{"formula": "Pt3Cu", "sg": "P6_3/mmc", "xc": "DFT (PBEsol)", "volume per atom [Å3/atom]": 14.2}
{"formula": "Ca2BiBr", "sg": "R-3m", "xc": "DFT (PBEsol)", "volume per atom [Å3/atom]": 31.6}
{"formula": "TiAs", "sg": "P6_3/mmc", "case": "uniaxial strain ∥ [11-20]: +3%", "xc": "SevenNet-l3i5 (machine-learned potential)", "volume per atom [Å3/atom]": 17.6}
{"formula": "TiAu5", "sg": "Cmmm", "xc": "HISS", "volume per atom [Å3/atom]": 17.4}
{"formula": "YCuIn", "sg": "P-62m", "xc": "optB88-vdW", "volume per atom [Å3/atom]": 21.2}
{"formula": "Pt5Au", "sg": "P4/mmm", "case": "15 GPa", "xc": "PET-OMAD-S (machine-learned potential)", "volume per atom [Å3/atom]": 14.5}
{"formula": "Mo3Ag", "sg": "P2/m", "xc": "DFT (r2SCAN)", "volume per atom [Å3/atom]": 16.0}
{"formula": "MgCa3O4", "sg": "P-43m", "xc": "DFT (r2SCAN)", "volume per atom [Å3/atom]": 16.1}
{"formula": "PbGe5Si2", "sg": "Pmm2", "xc": "DFT (r2SCAN)", "volume per atom [Å3/atom]": 24.0}
{"formula": "MgHg2Se2Te", "sg": "Imm2", "xc": "hybrid DFT (HSE06)", "volume per atom [Å3/atom]": 30.5}
{"formula": "Sc2WN4", "sg": "Fddd", "xc": "DFT (r2SCAN)", "volume per atom [Å3/atom]": 12.9}
{"formula": "Zr3SSe5", "sg": "P3m1", "case": "under biaxial strain of +1% in the (0001) plane", "xc": "HSE06+D3(BJ)", "volume per atom [Å3/atom]": 23.7}
{"formula": "chalcopyrite CuBSe2", "sg": "I-42d", "xc": "PET-OMAD-S+D3(BJ) (machine-learned potential)", "volume per atom [Å3/atom]": 16.1}
{"formula": "Ba5Ga", "sg": "P4/mmm", "xc": "MACE-MPA-0 (machine-learned potential)", "volume per atom [Å3/atom]": 52.9}
{"formula": "HfNi", "sg": "P4/nmm", "xc": "hybrid DFT (HSE06)", "volume per atom [Å3/atom]": 16.2}
{"formula": "Cu4Ta3NbO12", "sg": "C2", "xc": "hybrid DFT (HSE06)", "volume per atom [Å3/atom]": 14.1}
{"formula": "Ba2AgN", "sg": "R3m", "xc": "DFT (PBEsol)", "volume per atom [Å3/atom]": 27.5}
{"formula": "Sb4Te3", "sg": "R-3m", "case": "1.5 GPa", "xc": "rVV10", "volume per atom [Å3/atom]": 32.6}
{"formula": "Zn2Al", "sg": "Fm-3m", "xc": "hybrid DFT (HSE06)", "volume per atom [Å3/atom]": 18.5}
{"formula": "NaCuS", "sg": "P6_3/mmc", "xc": "HSE03", "volume per atom [Å3/atom]": 18.1}
{"formula": "Rb2SeBr4", "sg": "I4/mmm", "xc": "rSCAN", "volume per atom [Å3/atom]": 38.4}
{"formula": "Ga2PN", "sg": "P4/mmm", "case": "under biaxial strain of +2.4% in the (001) plane", "xc": "DFT (PBEsol)", "volume per atom [Å3/atom]": 13.7}
{"formula": "Si7C", "sg": "P-4m2", "xc": "Tersoff (force field)", "volume per atom [Å3/atom]": 17.1}
{"formula": "CuZn5", "sg": "R32", "xc": "N12", "volume per atom [Å3/atom]": 13.6}